Crystal, System, Functional, Remark, Result
α-cristobalite SiO2(101) with 4.9 single silanols per nm², "band of the O-H stretch of OH bonded to Hf (the 2nd highest in wavenumber of 3 such; one mode per cell) at the reacting site before the step Hf-O-H* + SiH3(NiPr2) → Hf-O-SiH3* + HNiPr2 (earlier: HfCl4 binds at O-H and loses Cl as HCl, then H2O replaces the grafted group's Cl with OH, releasing HCl (three times)), 1.6 nm² cell", DFT (PBEsol), not checked against measurements, "infrared intensity (per cell, field normal to the surface) 1.2 km/mol"
"monolayer MoS2, after replacing 2.9 S per nm² by 2 O each", 1.40 nm² cell, r2SCAN+rVV10, "a rebuilt layer, which a real surface needn't reach; this coverage is unstable against its neighbours, or a lower structure was missed", highest occupied level of the slab (relative to vacuum) -5.90 eV; lowest unoccupied level of the slab (relative to vacuum) -5.63 eV
a regular Si-O bond near the interface of amorphous SiO2 on amorphous InGaZnO4, "0.4 Å into the amorphous InGaZnO4 from interface 1, total charge 0, reaction: Si-O + H2 → Si-H + H-O", HISS + transition-state theory with a kT/h prefactor, one path at one site in one model; not checked against measurements, log10 of the zero-point-corrected forward rate per second (at 125 °C) -10.8; log10 of the zero-point-corrected forward rate per second (at 400 °C) -0.9; log10 of the zero-point-corrected reverse rate per second (at 125 °C) -10.0; log10 of the zero-point-corrected reverse rate per second (at 400 °C) -0.4
a parallel bilayer of H-MoTe2 sliding from AbA BcB to AbA CaC stacking, "at +4% biaxial strain, sites lettered from the bottom, anions in capitals", DFT-LDA, the same calculation in r2SCAN+rVV10 missed its lab check, width of a shear domain wall (Frenkel-Kontorova model) 2.45 nm
reaction in which HO2⁻ in water oxidizes the silicon–silicon bond of the Si model cluster SiH(SiH3)(OH)-SiH3, "1 M etchant, +3 explicit H2O, multi-step oxidation", DLPNO-CCSD(T)/CBS//B3LYP-D4 plus ωB97M-V/SMD solvation, this method missed its lab check; the change with temperature is unreliable, "log10 of the Eyring rate per bond in s⁻¹ (80 °C, 1 mol/L of etchant) 7.7"
amorphous WO3 with 4.1 OH per nm² (a model of tungsten's native oxide), "bis(ethylcyclopentadienyl)ruthenium adsorbed on a full inhibitor layer of bis(dimethylamino)dimethylsilane (bound by SiMe2(NMe2)2 + 2 H* → SiC4H13N* + C2H7N; 2.0 per nm²), less one molecule per cell,, 1.46 nm² cell", rev-vdW-DF2//r2SCAN+rVV10, not checked against measurements; one patch of a glass that a learned potential made, molecular adsorption energy (negative if bound) -1.01 eV
Al-doped Σ13 (510)[001] symmetric tilt GB in fcc Cu, "replacing Cu, 3.07 solute atoms per nm²", r2SCAN + Landauer transport, this method missed its lab check on pure metals' clean boundaries; may not be converged, specific resistance added to the clean boundary's 0.047 fΩ m²; specific resistance 0.160 fΩ m²; mean electron reflection probability 15.3 %; Landauer conductance per area 0.9573 ×10¹⁵ S/m²
gaseous CHCCHCCHCHO, 10 Pa in 100 Pa of N2, unimolecular rate theory on PBE0-D3(BJ), the same calculation in ωB97M-V missed its lab check on main-group rates; faster routes may be missing, log10 of an upper bound on the total one-step unimolecular decomposition rate in s⁻¹ (100 °C) -22.5; log10 of an upper bound on the total one-step unimolecular decomposition rate in s⁻¹ (200 °C) -13.7; log10 of an upper bound on the total one-step unimolecular decomposition rate in s⁻¹ (300 °C) -8.0; log10 of an upper bound on the total one-step unimolecular decomposition rate in s⁻¹ (400 °C) -4.0; temperature at which an upper bound on the total one-step unimolecular decomposition rate reaches 0.01 s⁻¹ 465 °C
amorphous InGaZnO4 of low density (5.53 g/cm³), "O atom (neighbours Zn at 1.98 Å (which has 4 O), Zn at 2.04 Å (3 O), In at 2.13 Å (4 O), In at 2.28 Å (5 O); 3.39 Å from the defect) at an O vacancy (charge +1; the missing O was bonded to 1 Ga and 2 Zn; nearest metals Ga at 1.6 Å, Zn at 1.9 Å, Ga at 3.0 Å, Zn at 3.2 Å and Ga at 3.7 Å)", r2SCAN meta-GGA, a learned potential made the glass; this form is never the stable one in HSE06, net s spin on the atom (in its PAW sphere) 0.006 electrons; net p spin on the atom (in its PAW sphere) 0.052 electrons
"amorphous multicomponent oxide with In, Ga and Zn cations in a mole ratio of 2:1:1", "In atom (neighbours O at 2.07, 2.09, 2.19, 2.27 and 2.32 Å; nearest metal Ga at 2.97 Å; 2.39 Å from the defect) at an O vacancy holding one H (charge 0; as H on metal; the missing O was bonded to 3 In and 1 Zn; nearest metals In at 1.8 Å, Zn at 2.1 Å, In at 2.2 Å, In at 2.4 Å and Ga at 3.3 Å)", LAK on r2SCAN geometries, a learned potential made the glass; it may ionize in a larger cell; this form is never the stable one in HSE06, net s spin on the atom (in its PAW sphere) 0.065 electrons; net p spin on the atom (in its PAW sphere) 0.052 electrons; net d spin on the atom (in its PAW sphere) 0.010 electrons
the gas-phase reaction [Y(tBu)3]2 → 2 Y(tBu)3, -, r2SCAN-D4//PBE0-D3(BJ), not checked against measurements, dissociation enthalpy at 298 K 171.8 kJ/mol
SiH2I2 adsorbed on hydroxylated α-Al2O3(0001) with 15.3 × 10¹⁴ bridging OH per cm², "adsorbed as the whole molecule, 0.73 per square nanometre", HSE06-D3//r2SCAN+rVV10, not checked against measurements, adsorption energy (negative if bound) -1.02 eV
"clean Si(001)-2×1, calculated in a cell of four dimers", "neutral C atom on Si's site, 1.18 nm² supercell", r2SCAN+rVV10, "its k-points omit Γ, so the gap may be too wide", "highest occupied level of the slab (with C in the fourth atomic layer (between the dimer rows), relative to vacuum) -5.30 eV; lowest unoccupied level of the slab (with C in the fourth atomic layer (between the dimer rows), relative to vacuum) -4.94 eV; highest occupied level of the slab (with C in the fourth atomic layer (under a dimer row), relative to vacuum) -5.26 eV; lowest unoccupied level of the slab (with C in the fourth atomic layer (under a dimer row), relative to vacuum) -4.90 eV"
hydroxylated (001) surface of monoclinic HfO2 with 7.6 bridging OH groups per nm², "loss peak (mostly the O-H stretch of hydrogen-bonded OH bonded to two Hf) in the infrared difference spectrum (after less before, reacting groups only, field normal to the surface, 20 cm-1 line width) of the step O-H* + HfCl4 → O-HfCl3* + HCl, cell area 1.1 nm²", r2SCAN+rVV10, such values missed their lab check in r2SCAN+rVV10; the product may have lower forms, harmonic wavenumber 3441 cm-1
gas-phase dissociation MoCp(CO)(NO)⁺ → MoCp(CO)⁺ + NO, -, ωB97M-V//ωB97X-D3(BJ), not checked against measurements; far from the other functionals; the double hybrid and the other functionals disagree, dissociation energy at 0 K 2.43 eV
single-atom Pt on a suspended graphene monolayer with a 21.8° misorientation tilt grain boundary built from pentagons and heptagons, "adsorption geometry, 96-atom sheet under periodic boundary conditions", r2SCAN+rVV10, -, work function (on the atom's side) 4.32 eV
amorphous In-Zn oxide (In:Zn = 1:3), "O atom (bonded to 1 In and 3 Zn; 2.80 Å from the defect) at interstitial H (charge +1; as a hydroxyl; nearest metals Zn at 2.5 Å, Zn at 2.5 Å, Zn at 2.6 Å, Zn at 2.6 Å and Zn at 2.6 Å)", r2SCAN meta-GGA, "such values missed their lab check; a learned potential made the glass; includes a lasting rearrangement of the glass; the sign means little, as η is near 1", quadrupole coupling C_Q of ¹⁷O 1.82 MHz; field-gradient asymmetry η 0.96
chlorine segregated at the Cu(111)∥Al-terminated wz-AlN(0001) coincidence interface, "areal solute density 1/0.72 nm⁻², commensurate 13:9 surface cells, θ = 13.9°, ε(AlN) = -2.2%, -2.2%", RPBE, "not checked against measurements; an idealized interface, with no sites tried inside the AlN", segregation energy from a substitutional site in bulk Cu (negative if bound) (most stable site) -1.75 eV
surface decomposition of CHOH* to HCO* + H* on the Si termination of NiSi2(111), -, harmonic transition-state theory on r2SCAN+rVV10//rev-vdW-DF2, the same calculation in rev-vdW-DF2 missed its lab check on barriers, "log10 of the forward rate constant in s⁻¹ (200 °C) 10.0; log10 of the forward rate constant in s⁻¹ (300 °C) 10.5; log10 of the forward rate constant in s⁻¹ (400 °C) 10.9; log10 of the backward rate constant in s⁻¹ (300 °C, per site at unit coverages) 5.2"
amorphous Ga-Zn-O with Ga:Zn = 2:1, "Ga atom (neighbours O at 1.83, 1.88 and 1.90 Å; H at 1.84 Å; nearest metal Ga at 2.75 Å; 1.64 Å from the defect) at an O vacancy holding one H (charge 0; as H on metal; the missing O was bonded to 3 Ga; nearest metals Ga at 1.6 Å, Ga at 1.9 Å, Ga at 2.1 Å, Ga at 3.6 Å and Ga at 3.6 Å)", r2SCAN meta-GGA, not checked against measurements; a learned potential made the glass; this method's Ga and In couplings were 30 to 70% too small in two measured radicals; the isotropic part lacks core polarization; this form is never the stable one in HSE06, isotropic ⁶⁹Ga hyperfine coupling 1008 MHz; principal ⁶⁹Ga hyperfine value (smallest in size) 968 MHz; principal ⁶⁹Ga hyperfine value (middle in size) 972 MHz; principal ⁶⁹Ga hyperfine value (largest in size) 1085 MHz
aqueous complexation reaction [Fe(H2O)6]³⁺ + C3H5O3⁻ = [Fe(C3H5O3)(H2O)4]²⁺ + 2 H2O, "ligand, in any protonation state: L-lactate", r2SCAN-D4/SMD//B3LYP-D4 with no outer waters, the same calculation in ωB97M-V/SMD missed its lab check; the method's mean absolute error on like measurements is 8.8 log units, log10 of the binding constant at 25 °C 17.0
wurtzite BeO, "substitutional arsenic impurity at the oxygen site, charge state -1, free-carrier scattering neglected, defect concentration 1 × 10²⁰ cm⁻³, directionally averaged", r2SCAN + T-matrix and Boltzmann transport, this method missed its lab check on dopants that give free carriers; the change in the bonds probably reaches beyond the atoms calculated, lattice thermal conductivity at 300 K (with only the defect's mass change) 182 W/(m K)
gaseous MoBr2, name: molybdenum dibromide, binary-encounter-Bethe (BEB) theory on Hartree-Fock orbitals with an ωB97M-V threshold, not checked against measurements; Hartree-Fock's electronic state may differ from DFT's, peak total electron-impact ionization cross section 12.8 Å²; electron energy at the peak of the ionization cross section 64 eV
beta-Si3N4, "silicon-hydrogen pair (Si_N–H_i), charge -1, spin 1/2, on the N site with 3 Si at a mean 1.74 Å, about C1 symmetry, nucleus: Si with 3 N at 1.77 to 1.78 Å and 1 Si at 2.22 Å, 2.22 Å from the atom with the most spin", r2SCAN on HSE06 geometries, this charge is never the stable one; the isotropic part lacks core polarization, isotropic ²⁹Si hyperfine coupling a -388 MHz; axial ²⁹Si hyperfine coupling b (A∥ = a + 2b) -20.1 MHz
Zn2SiO4 in the amorphous state, "reaction Zn-O + H2O → Zn-OH + H-O of one molecule with one Zn-O bond, one typical site: 1.9 Å bond, attacked Zn with 4 O neighbors, leaving O with 1 Si and 2 Zn neighbors, angles to the bond 113° and 119°", rev-vdW-DF2 on r2SCAN+rVV10 geometries, the same calculation in r2SCAN+rVV10 missed its lab check on reaction energies; a learned potential made the glass; other bonds change too; the search is unsure in glasses with a metal; the attacked bond doesn't fully break; includes a lasting rearrangement of the glass, "reaction energy (from the free gas and the empty glass, negative if favourable) 0.62 eV"
the reaction Ni(dmap)2* + H* → Ni(dmap)* + Hdmap* on Ni-terminated δ-Ni2Si(100) (axes b < a < c), "Hdmap: 1-dimethylamino-2-propanol, dmap: 1-dimethylamino-2-propoxide", harmonic transition-state theory on r2SCAN+rVV10//rev-vdW-DF2, "the same calculation in rev-vdW-DF2 missed its lab check on barriers; may include the slab's own magnetism; a lower path, on which other bonds change too, may exist; only an estimate, as no saddle converged", "log10 of the forward rate constant in s⁻¹ (200 °C, per site at unit coverages) 4.7; log10 of the forward rate constant in s⁻¹ (300 °C, per site at unit coverages) 6.3; log10 of the forward rate constant in s⁻¹ (400 °C, per site at unit coverages) 7.4; log10 of the backward rate constant in s⁻¹ (300 °C, per site at unit coverages) -3.6"
pristine C54-TiSi2(001), "reaction MoCp2H2 → MoH2(C5H5)* + C5H5* (MoCp2H2 = bis(cyclopentadienyl)dihydridomolybdenum), 1.57 nm² supercell", r2SCAN+rVV10, this method missed its lab check on barriers; a higher saddle may lie on the way; other bonds change too; the slab has a lower form, transition-state energy (relative to the separated reactants) -1.01 eV
O vacancy with Mg in place of Hf beside it near the interface of amorphous HfO2 on amorphous InGaZnO4, "depth in a-HfO2 = 0.0 Å, relative to interface 1", HSE06 hybrid DFT, one site in one model, net spin moment (charge state -2) 0.00 μB
amorphous Ga-Zn oxide (Ga:Zn = 1:1), "Zn atom (neighbours O at 1.93, 1.95, 1.98 and 2.11 Å; H at 2.21 Å; nearest metal Ga at 2.98 Å; 2.21 Å from the defect) at interstitial H (charge 0; as H on metal; nearest metals Zn at 1.8 Å, Zn at 1.9 Å, Zn at 2.2 Å, Zn at 2.6 Å and Zn at 2.8 Å)", HSE06 on r2SCAN geometries, a learned potential made the glass; the structure isn't a minimum in HSE06; the isotropic part lacks core polarization; this form is never the stable one in HSE06, isotropic ⁶⁷Zn hyperfine coupling -19.3 MHz; principal ⁶⁷Zn hyperfine value (smallest in size) -16.6 MHz; principal ⁶⁷Zn hyperfine value (middle in size) -20.0 MHz; principal ⁶⁷Zn hyperfine value (largest in size) -21.3 MHz
[Sn(HO2)(OH)3(H2O)2](aq) + H2O2(aq) = [Sn(HO2)2(OH)2(H2O)2](aq) + H2O, "ligand, in any protonation state: peroxide", r2SCAN-D4/SMD//B3LYP-D4 with no outer waters, "not checked against measurements, and ωB97M-V/SMD's mean absolute error on binding constants is 8.1 log units", log10 of the equilibrium constant at 25 °C -1.0
NH3 adsorbed on the Ru(0001)(2×2)-O surface with O in hcp hollows at 1/4 ML, "adsorbed as the whole molecule, 0.99 per square nanometre", RPBE, -, shortest bond from adsorbate N to surface Ru 2.24 Å
"Bi-substituted 3C-SiC (F-43m, 1.56% of the C sublattice, dopant concentration 7.6×10²⁰ cm⁻³)", "periodic neutral impurities, r2SCAN lattice of the undoped host, spin-orbit coupling neglected", LAK on r2SCAN geometries, not checked against measurements, Fermi level above the conduction band edge (undoped host with as many electrons in jellium) 0.411 eV